Computed values

Q: What does DFT-HSE06 give for a (1 0 0)-oriented surface of SrPdAgSi$_{2}$ (I$\bar{4}$m2, No. 119) (t$_{film}$ = 6.5 Å) (remark: doubtful: it includes the strain energy of another functional's geometry)?
A: The γ$_{surf}$ is 1.0 J m-2.

Task: estimate the DFT (LDA) result for a (0 1 0)-oriented surface of Ni$_{2}$CuAl$_{4}$ (Amm2, No. 38) (t$_{film}$ = 6.9 Å) (remark: doubtful: it includes the strain energy of another functional's geometry).
Answer: γ$_{surf}$ 2.2 J m-2

Q: What does BLYP+SOC give for the (110) surface of Fe2CoPd3 (P4/mmm) (3.7 Å film) (remark: doubtful: it includes the strain energy of another functional's geometry)?
A: The γ$_{surf}$ is 1.2 J m-2.

Task: estimate the BEEF-vdW result for a (1 0 1)-oriented surface of Ta$_{4}$W$_{5}$ (I4/mmm, No. 139) (t$_{film}$ = 12.1 Å) (remark: doubtful: it includes the strain energy of another functional's geometry).
Answer: γ$_{surf}$ 3.5 J m-2

Task: estimate the DFT-r2SCAN result for a (1 0 0)-oriented surface of Zr$_{2}$AgAl (I4/mmm, No. 139) (t$_{film}$ = 4.3 Å).
Answer: γ$_{surf}$ 1.7 J m-2

Task: estimate the DFT (LDA) result for a (11$\bar{2}$0)-oriented surface of KICl$_{2}$ (P6$_{3}$/mmc, No. 194) (t$_{film}$ = 10.0 Å).
Answer: γ$_{surf}$ 0.2 J m-2

Task: estimate the SOGGA result for the (10-10) surface of Y3Zn2Ga (P-3m1) (8.6 Å film) (remark: doubtful: it includes the strain energy of another functional's geometry).
Answer: γ$_{surf}$ 1.4 J m-2

Task: estimate the DFT-PBEsol result for a (0 0 1)-oriented surface of KGaH$_{2}$ (Cmcm, No. 63) (t$_{film}$ = 18.0 Å).
Answer: γ$_{surf}$ 0.6 J m-2

Task: estimate the SevenNet-0 (machine-learned potential) result for a (0 1 0)-oriented surface of La$_{2}$PtSi$_{2}$ (C2/m, No. 12) (t$_{film}$ = 4.3 Å).
Answer: γ$_{surf}$ 0.9 J m-2

Task: estimate the DFT-PBEsol result for a (0 0 1)-oriented surface of TiSnS$_{4}$ (P2$_{1}$/c, No. 14) (t$_{film}$ = 9.1 Å).
Answer: γ$_{surf}$ -0.1 J m-2

Task: estimate the PET-OMat-S (machine-learned potential) result for a (1 0 0)-oriented surface of CsO$_{2}$Cl (Cmcm, No. 63) (t$_{film}$ = 6.5 Å).
Answer: γ$_{surf}$ 0.2 J m-2

Q: What does MEAM (force field) give for a (0001)-oriented surface of CrCo$_{3}$ (P6$_{3}$/mmc, No. 194) (t$_{film}$ = 7.8 Å)?
A: The γ$_{surf}$ is 1.8 J m-2.